Relaxed structures from a DFT study of As on Si's site at the Frank partial of vacancy type in Si (Fd-3m)

They can include metastable forms and reference structures, such as a clean host or a free molecule. Learned potentials proposed many of the starting structures, and made any amorphous part.

The defect in the dipole's cell (AsSi615, net moment 1 μB), relaxed in r2SCAN:
616
Lattice="21.269 -20.057 -2.2998 19.0102 20.057 1.6686 0 0 15.3992" pbc="T T T"
Si 31.866 -7.04 -0.557
Si 34.04 -6.036 -0.589
Si 34.056 -3.642 -0.614
Si 29.6 -3.134 -0.613
Si 36.289 -2.782 -0.623
Si 23.001 -13.386 -0.362
Si 23.035 -11.035 -0.365
Si 29.718 -10.595 -0.447
Si 25.263 -10.164 -0.395
Si 25.3 -7.804 -0.393
Si 20.741 -7.303 -0.356
Si 27.486 -6.794 -0.436
Si 27.524 -4.412 -0.416
Si 22.932 -4.226 -0.354
Si 18.594 -1.135 -0.363
Si 18.445 -17.274 -0.34
Si 20.717 -16.523 -0.347
Si 20.746 -14.174 -0.341
Si 16.19 -13.322 -0.304
Si 16.203 -10.96 -0.295
Si 18.485 -10.343 -0.329
Si 18.5 -8.024 -0.336
Si 14.02 -6.883 -0.294
Si 20.729 -4.997 -0.349
Si 14.035 -4.549 -0.329
Si 16.341 -4.17 -0.343
Si 22.749 -1.949 -0.279
Si 11.762 -9.718 -0.196
Si 11.73 -7.33 -0.165
Si 24.849 -1.112 -0.192
Si 7.36 -6.058 -0.085
Si 24.838 1.153 -0.107
Si 7.393 -3.64 -0.044
Si 9.662 -2.889 -0.048
Si 2.822 -0.385 0.042
Si 27.115 1.387 0.044
Si 7.31 0.437 0.13
Si 9.546 -0.349 0.241
Si 30.742 0.37 1.077
Si 32.977 -0.421 1.189
Si 30.745 -3.879 1.321
Si 32.922 -2.855 1.307
Si 13.177 -1.367 1.275
Si 39.708 -0.38 1.303
Si 37.463 0.399 1.278
Si 30.725 -6.306 1.369
Si 15.456 -1.135 1.434
Si 30.626 2.909 1.368
Si 32.895 3.658 1.364
Si 32.925 6.076 1.406
Si 26.371 -13.259 1.536
Si 26.404 -10.883 1.525
Si 28.579 -9.876 1.483
Si 28.624 -7.486 1.478
Si 24.133 -7.144 1.54
Si 26.321 -3.864 1.534
Si 15.424 1.13 1.531
Si 28.556 7.35 1.485
Si 28.524 9.738 1.517
Si 21.865 -17.288 1.575
Si 24.121 -16.492 1.568
Si 17.324 -14.122 1.613
Si 24.145 -14.129 1.56
Si 19.601 -13.423 1.588
Si 19.629 -11.084 1.59
Si 21.884 -10.319 1.564
Si 15.112 -10.097 1.638
Si 21.905 -7.986 1.564
Si 15.108 -7.752 1.625
Si 17.399 -7.244 1.592
Si 17.418 -4.946 1.582
Si 24.133 -4.816 1.559
Si 19.637 -4.229 1.579
Si 12.965 -3.656 1.594
Si 19.604 -1.923 1.571
Si 21.746 -1.15 1.638
Si 17.532 1.952 1.607
Si 26.267 6.902 1.614
Si 21.8 10.354 1.648
Si 24.082 10.975 1.615
Si 24.096 13.337 1.624
Si 12.838 -10.648 1.71
Si 26.081 -1.577 1.725
Si 21.694 1.15 1.685
Si 17.351 4.231 1.68
Si 23.947 4.187 1.664
Si 12.765 4.431 1.739
Si 26.252 4.567 1.651
Si 19.552 5.007 1.672
Si 19.543 7.314 1.677
Si 14.983 7.815 1.715
Si 21.784 8.034 1.654
Si 15.018 10.175 1.715
Si 17.247 11.046 1.686
Si 17.281 13.398 1.682
Si 19.537 14.185 1.662
Si 19.568 16.535 1.668
Si 21.84 17.288 1.66
Si 8.415 -7.002 1.823
Si 10.659 -6.373 1.785
Si 10.662 -3.954 1.835
Si 23.835 1.917 1.794
Si 12.793 6.809 1.754
Si 10.56 10.612 1.767
Si 3.979 -3.556 1.909
Si 6.249 -2.807 1.898
Si 3.995 2.796 1.943
Si 10.687 3.149 1.933
Si 6.228 3.657 1.934
Si 6.241 6.05 1.909
Si 8.414 7.058 1.877
Si 6.196 -0.393 2.029
Si 27.69 0.133 2.024
Si 3.959 0.403 1.979
Si 10.563 0.682 2.224
Si 29.728 -0.665 2.945
Si 12.603 -0.118 3.143
Si 34.09 0.41 3.14
Si 34.055 -3.642 3.236
Si 29.598 -3.131 3.239
Si 36.289 -2.782 3.227
Si 36.325 -0.39 3.19
Si 31.865 -7.04 3.293
Si 34.039 -6.035 3.261
Si 34.037 2.823 3.272
Si 36.307 3.571 3.26
Si 29.627 3.974 3.335
Si 31.871 7.021 3.347
Si 29.716 -10.591 3.403
Si 27.488 -6.795 3.418
Si 27.525 -4.418 3.433
Si 16.45 -1.901 3.381
Si 29.627 6.393 3.384
Si 18.445 -17.275 3.51
Si 20.717 -16.523 3.502
Si 20.746 -14.174 3.508
Si 23.001 -13.387 3.488
Si 16.19 -13.321 3.546
Si 23.035 -11.035 3.484
Si 18.485 -10.342 3.52
Si 25.263 -10.164 3.456
Si 18.501 -8.024 3.514
Si 25.301 -7.805 3.456
Si 20.741 -7.302 3.493
Si 20.732 -4.995 3.499
Si 14.035 -4.549 3.521
Si 16.34 -4.17 3.506
Si 22.934 -4.22 3.491
Si 18.591 -1.135 3.486
Si 18.537 1.165 3.536
Si 14.217 1.588 3.451
Si 25.176 7.769 3.544
Si 25.174 10.113 3.532
Si 27.447 10.667 3.46
Si 16.203 -10.96 3.555
Si 14.02 -6.883 3.556
Si 22.757 -1.941 3.563
Si 24.863 -1.115 3.642
Si 20.679 1.936 3.599
Si 27.324 3.675 3.576
Si 13.965 3.875 3.639
Si 20.648 4.242 3.593
Si 16.155 4.825 3.615
Si 22.866 4.961 3.588
Si 16.151 7.153 3.631
Si 22.887 7.259 3.578
Si 18.38 7.997 3.606
Si 18.4 10.33 3.606
Si 13.876 10.897 3.645
Si 20.656 11.094 3.579
Si 13.91 13.273 3.633
Si 20.684 13.434 3.581
Si 16.137 14.142 3.61
Si 22.961 14.137 3.557
Si 16.162 16.504 3.602
Si 18.419 17.3 3.595
Si 11.762 -9.718 3.653
Si 11.73 -7.33 3.685
Si 24.837 1.15 3.735
Si 11.657 7.505 3.691
Si 11.698 9.895 3.686
Si 7.36 -6.058 3.765
Si 7.393 -3.64 3.806
Si 9.662 -2.889 3.802
Si 9.555 6.327 3.801
Si 2.822 -0.385 3.892
Si 0.576 0.392 3.867
Si 27.113 1.386 3.888
Si 7.363 2.873 3.863
Si 9.541 3.896 3.851
Si 7.31 0.437 3.979
Si 9.546 -0.349 4.091
Si 30.745 0.37 4.925
Si 32.978 -0.421 5.04
Si 13.177 -1.367 5.126
Si 37.463 0.399 5.127
Si 30.725 -6.306 5.22
Si 30.745 -3.878 5.17
Si 32.922 -2.855 5.157
Si 39.708 -0.38 5.152
Si 30.627 2.909 5.216
Si 32.895 3.659 5.214
Si 28.579 -9.876 5.336
Si 28.625 -7.486 5.331
Si 15.455 -1.136 5.285
Si 32.925 6.076 5.255
Si 28.556 7.35 5.334
Si 21.865 -17.288 5.425
Si 24.121 -16.492 5.418
Si 24.145 -14.129 5.41
Si 19.601 -13.423 5.438
Si 26.371 -13.259 5.387
Si 19.629 -11.084 5.44
Si 26.404 -10.883 5.375
Si 21.884 -10.318 5.414
Si 21.905 -7.986 5.413
Si 17.399 -7.244 5.441
Si 24.134 -7.143 5.388
Si 17.417 -4.946 5.431
Si 24.133 -4.815 5.403
Si 19.636 -4.229 5.426
Si 26.321 -3.863 5.381
Si 12.965 -3.656 5.444
Si 19.605 -1.923 5.419
Si 15.424 1.13 5.382
Si 28.524 9.737 5.366
Si 17.324 -14.122 5.462
Si 15.112 -10.097 5.487
Si 15.108 -7.752 5.475
Si 21.747 -1.15 5.48
Si 21.693 1.149 5.532
Si 17.532 1.952 5.457
Si 17.351 4.231 5.53
Si 23.946 4.188 5.513
Si 26.252 4.566 5.498
Si 19.552 5.007 5.52
Si 26.267 6.901 5.464
Si 19.543 7.314 5.527
Si 21.784 8.035 5.507
Si 21.8 10.354 5.5
Si 17.247 11.046 5.535
Si 24.082 10.975 5.465
Si 24.096 13.337 5.474
Si 17.281 13.398 5.531
Si 19.537 14.185 5.511
Si 19.568 16.535 5.517
Si 21.84 17.288 5.509
Si 12.838 -10.648 5.56
Si 10.659 -6.373 5.635
Si 26.082 -1.576 5.568
Si 23.833 1.918 5.633
Si 12.765 4.43 5.588
Si 12.793 6.809 5.603
Si 14.983 7.815 5.564
Si 15.018 10.175 5.564
Si 10.56 10.613 5.617
Si 8.415 -7.002 5.673
Si 10.662 -3.954 5.685
Si 6.249 -2.806 5.748
Si 8.413 7.06 5.727
Si 3.979 -3.556 5.759
Si 3.959 0.404 5.828
Si 3.995 2.796 5.793
Si 10.687 3.149 5.782
Si 6.228 3.658 5.784
Si 6.241 6.051 5.759
Si 6.196 -0.393 5.878
Si 27.693 0.134 5.867
Si 10.562 0.682 6.073
Si 29.73 -0.663 6.794
Si 36.326 -0.389 7.041
Si 12.601 -0.117 6.992
Si 34.091 0.411 6.99
Si 31.866 -7.04 7.143
Si 34.04 -6.036 7.111
Si 34.057 -3.642 7.085
Si 29.6 -3.129 7.089
Si 36.289 -2.782 7.076
Si 34.038 2.823 7.121
Si 36.307 3.572 7.11
Si 16.451 -1.901 7.231
Si 29.628 3.974 7.183
Si 29.627 6.393 7.233
Si 31.871 7.02 7.196
Si 23.002 -13.386 7.338
Si 23.035 -11.034 7.334
Si 29.718 -10.595 7.253
Si 25.263 -10.163 7.306
Si 25.301 -7.803 7.305
Si 20.741 -7.303 7.342
Si 27.487 -6.792 7.271
Si 20.729 -4.996 7.347
Si 27.524 -4.41 7.282
Si 22.932 -4.226 7.335
Si 18.593 -1.135 7.334
Si 14.215 1.589 7.301
Si 27.447 10.666 7.309
Si 18.445 -17.274 7.36
Si 20.717 -16.523 7.352
Si 20.746 -14.173 7.358
Si 16.19 -13.321 7.396
Si 16.203 -10.96 7.404
Si 18.485 -10.343 7.37
Si 18.5 -8.024 7.363
Si 14.02 -6.883 7.406
Si 14.035 -4.549 7.37
Si 16.341 -4.17 7.355
Si 22.752 -1.948 7.406
Si 18.536 1.165 7.387
Si 20.677 1.938 7.445
Si 27.325 3.676 7.425
Si 20.646 4.244 7.443
Si 22.867 4.955 7.439
Si 22.888 7.255 7.43
Si 25.176 7.768 7.394
Si 25.173 10.113 7.382
Si 20.655 11.097 7.43
Si 20.683 13.436 7.431
Si 22.961 14.137 7.407
Si 18.419 17.3 7.444
Si 11.761 -9.719 7.503
Si 11.73 -7.331 7.535
Si 24.853 -1.11 7.477
Si 13.964 3.875 7.489
Si 16.154 4.826 7.464
Si 16.15 7.154 7.481
Si 11.657 7.505 7.54
Si 18.379 7.997 7.456
Si 11.698 9.895 7.535
Si 18.399 10.33 7.455
Si 13.876 10.897 7.495
Si 13.909 13.273 7.483
Si 16.137 14.142 7.459
Si 16.162 16.504 7.451
Si 7.36 -6.058 7.614
Si 24.836 1.155 7.575
Si 7.393 -3.64 7.656
Si 9.662 -2.889 7.651
Si 2.822 -0.385 7.741
Si 0.576 0.392 7.717
Si 27.112 1.385 7.729
Si 7.363 2.873 7.712
Si 9.541 3.896 7.7
Si 9.555 6.326 7.65
Si 7.31 0.437 7.829
Si 9.545 -0.349 7.941
Si 30.749 0.371 8.773
Si 32.981 -0.421 8.89
Si 30.748 -3.879 9.018
Si 32.924 -2.855 9.007
Si 13.175 -1.367 8.975
Si 39.708 -0.38 9.002
Si 37.463 0.399 8.978
Si 30.726 -6.307 9.07
Si 15.453 -1.135 9.133
Si 30.628 2.91 9.065
Si 32.896 3.659 9.064
Si 32.925 6.076 9.105
Si 26.371 -13.26 9.236
Si 26.404 -10.885 9.225
Si 28.58 -9.879 9.184
Si 28.628 -7.491 9.179
Si 24.134 -7.146 9.24
Si 24.126 -4.817 9.249
Si 26.317 -3.875 9.239
Si 15.422 1.13 9.231
Si 28.555 7.349 9.184
Si 28.523 9.737 9.216
Si 21.865 -17.289 9.275
Si 24.122 -16.492 9.268
Si 17.324 -14.122 9.312
Si 24.145 -14.13 9.26
Si 19.601 -13.422 9.288
Si 19.629 -11.083 9.29
Si 21.884 -10.319 9.264
Si 15.111 -10.097 9.337
Si 21.904 -7.985 9.262
Si 15.108 -7.753 9.325
Si 17.399 -7.245 9.291
Si 17.416 -4.947 9.281
Si 19.636 -4.231 9.275
Si 12.965 -3.656 9.293
Si 19.6 -1.926 9.272
Si 21.742 -1.142 9.316
Si 17.529 1.953 9.305
Si 26.251 4.567 9.346
Si 26.266 6.902 9.314
Si 21.799 10.356 9.349
Si 24.081 10.976 9.315
Si 24.096 13.338 9.323
Si 12.837 -10.649 9.41
Si 26.102 -1.577 9.382
Si 21.684 1.156 9.385
Si 17.349 4.232 9.38
Si 23.947 4.183 9.369
Si 12.764 4.431 9.438
Si 19.55 5.008 9.37
Si 19.542 7.315 9.376
Si 14.983 7.816 9.414
Si 21.783 8.037 9.356
Si 15.018 10.176 9.414
Si 17.247 11.046 9.385
Si 17.281 13.398 9.381
Si 19.537 14.186 9.361
Si 19.568 16.536 9.367
Si 21.84 17.288 9.359
Si 8.415 -7.002 9.523
Si 10.659 -6.373 9.485
Si 10.661 -3.954 9.534
Si 23.83 1.909 9.476
Si 12.793 6.809 9.453
Si 10.56 10.612 9.467
Si 3.979 -3.556 9.609
Si 6.249 -2.807 9.598
Si 3.995 2.796 9.643
Si 10.687 3.15 9.632
Si 6.228 3.657 9.634
Si 6.241 6.05 9.609
Si 8.414 7.058 9.577
Si 6.196 -0.393 9.728
Si 27.697 0.144 9.713
Si 3.959 0.403 9.678
Si 10.562 0.682 9.923
Si 29.733 -0.663 10.641
Si 12.601 -0.118 10.842
Si 34.092 0.411 10.841
Si 34.058 -3.642 10.935
Si 29.602 -3.131 10.937
Si 36.29 -2.782 10.927
Si 36.327 -0.39 10.891
Si 31.867 -7.041 10.993
Si 34.041 -6.036 10.96
Si 34.038 2.824 10.971
Si 36.308 3.572 10.96
Si 29.628 3.971 11.034
Si 31.87 7.019 11.046
Si 29.718 -10.595 11.103
Si 27.489 -6.801 11.117
Si 27.533 -4.422 11.13
Si 16.446 -1.901 11.079
Si 29.625 6.391 11.084
Si 18.445 -17.275 11.21
Si 20.717 -16.524 11.202
Si 20.746 -14.174 11.208
Si 23.001 -13.387 11.188
Si 16.191 -13.32 11.246
Si 23.034 -11.036 11.184
Si 18.487 -10.34 11.22
Si 25.263 -10.166 11.155
Si 18.502 -8.021 11.213
Si 25.301 -7.807 11.156
Si 20.745 -7.299 11.193
Si 20.728 -4.99 11.199
Si 14.034 -4.549 11.22
Si 16.34 -4.171 11.206
Si 22.941 -4.23 11.191
Si 18.588 -1.134 11.184
Si 18.531 1.166 11.236
Si 14.214 1.589 11.151
Si 25.176 7.769 11.244
Si 25.173 10.114 11.232
Si 27.447 10.667 11.159
Si 16.204 -10.958 11.254
Si 14.019 -6.884 11.255
Si 22.69 -1.954 11.264
As 24.851 -1.123 11.345
Si 20.672 1.94 11.299
Si 27.322 3.682 11.275
Si 13.963 3.875 11.339
Si 20.645 4.246 11.292
Si 16.153 4.826 11.315
Si 22.864 4.961 11.288
Si 16.15 7.154 11.331
Si 22.886 7.259 11.278
Si 18.379 7.998 11.306
Si 18.399 10.331 11.305
Si 13.877 10.897 11.345
Si 20.655 11.097 11.279
Si 13.91 13.273 11.333
Si 20.683 13.436 11.281
Si 16.137 14.142 11.309
Si 22.961 14.137 11.257
Si 16.162 16.504 11.301
Si 18.419 17.3 11.295
Si 11.761 -9.719 11.353
Si 11.73 -7.331 11.385
Si 24.851 1.194 11.434
Si 11.657 7.505 11.39
Si 11.698 9.894 11.385
Si 7.36 -6.058 11.464
Si 7.393 -3.64 11.506
Si 9.662 -2.889 11.501
Si 9.555 6.326 11.501
Si 2.822 -0.385 11.591
Si 0.576 0.392 11.567
Si 27.128 1.384 11.586
Si 7.363 2.872 11.562
Si 9.541 3.896 11.55
Si 7.31 0.437 11.679
Si 9.546 -0.349 11.791
Si 30.744 0.371 12.626
Si 32.979 -0.421 12.74
Si 13.175 -1.367 12.825
Si 37.464 0.399 12.828
Si 30.726 -6.307 12.918
Si 30.747 -3.88 12.869
Si 32.923 -2.855 12.857
Si 39.709 -0.38 12.852
Si 30.627 2.91 12.919
Si 32.896 3.659 12.914
Si 28.58 -9.879 13.034
Si 28.627 -7.49 13.029
Si 15.453 -1.135 12.984
Si 32.926 6.077 12.955
Si 28.555 7.349 13.034
Si 21.865 -17.289 13.124
Si 24.121 -16.492 13.118
Si 24.145 -14.13 13.11
Si 19.601 -13.423 13.137
Si 26.371 -13.26 13.086
Si 19.629 -11.084 13.14
Si 26.404 -10.885 13.075
Si 21.884 -10.319 13.113
Si 21.904 -7.986 13.114
Si 17.399 -7.244 13.141
Si 24.133 -7.147 13.088
Si 17.416 -4.946 13.132
Si 24.128 -4.818 13.112
Si 19.636 -4.231 13.129
Si 26.321 -3.88 13.073
Si 12.965 -3.656 13.143
Si 19.599 -1.926 13.116
Si 15.422 1.13 13.081
Si 28.523 9.737 13.066
Si 17.324 -14.122 13.162
Si 15.112 -10.097 13.187
Si 15.108 -7.752 13.175
Si 21.74 -1.143 13.202
Si 21.684 1.156 13.232
Si 17.529 1.953 13.158
Si 17.349 4.232 13.23
Si 23.949 4.18 13.207
Si 26.252 4.567 13.202
Si 19.55 5.008 13.222
Si 26.266 6.902 13.163
Si 19.542 7.315 13.226
Si 21.783 8.037 13.206
Si 21.799 10.356 13.199
Si 17.247 11.046 13.235
Si 24.081 10.976 13.165
Si 24.096 13.338 13.173
Si 17.281 13.398 13.231
Si 19.537 14.186 13.211
Si 19.568 16.536 13.217
Si 21.84 17.288 13.209
Si 12.838 -10.648 13.26
Si 10.659 -6.373 13.335
Si 26.101 -1.595 13.32
Si 23.83 1.906 13.35
Si 12.764 4.43 13.289
Si 12.793 6.809 13.303
Si 14.983 7.816 13.264
Si 15.018 10.176 13.264
Si 10.56 10.612 13.317
Si 8.415 -7.002 13.372
Si 10.661 -3.954 13.384
Si 6.249 -2.807 13.448
Si 8.414 7.058 13.427
Si 3.979 -3.556 13.459
Si 3.959 0.403 13.528
Si 3.995 2.796 13.493
Si 10.687 3.149 13.482
Si 6.228 3.657 13.484
Si 6.241 6.05 13.459
Si 6.196 -0.393 13.578
Si 27.693 0.145 13.572
Si 10.562 0.682 13.773
Si 29.73 -0.668 14.492
Si 36.326 -0.39 14.74
Si 12.601 -0.118 14.693
Si 34.091 0.411 14.691
Si 34.038 2.823 14.822
Si 36.307 3.572 14.81
Si 16.451 -1.901 14.928
Si 29.627 3.975 14.886
Si 29.627 6.393 14.934
Si 31.871 7.021 14.897
Si 14.215 1.589 15.001
Si 27.447 10.666 15.009
Si 18.536 1.165 15.085
Si 27.324 3.677 15.127
Si 20.647 4.244 15.142
Si 22.868 4.953 15.135
Si 22.888 7.254 15.124
Si 25.176 7.769 15.094
Si 25.173 10.113 15.081
Si 20.655 11.097 15.129
Si 20.684 13.436 15.131
Si 22.961 14.137 15.107
Si 18.419 17.3 15.145
Si 20.678 1.938 15.153
Si 13.964 3.875 15.189
Si 16.154 4.826 15.165
Si 16.15 7.154 15.181
Si 11.657 7.505 15.24
Si 18.379 7.997 15.156
Si 11.698 9.894 15.235
Si 18.399 10.33 15.155
Si 13.877 10.897 15.195
Si 13.91 13.273 15.183
Si 16.137 14.142 15.159
Si 16.162 16.504 15.152
Si 0.576 0.392 15.417
Si 7.363 2.872 15.412
Si 9.541 3.896 15.4
Si 9.555 6.325 15.35
